First-principles data

Q: What does optPBE-vdW give for cubic MgHfIrZn (#216)?
A: The lowest ω_opt(Γ) (< 0 if imaginary) is 99.08 cm^-1.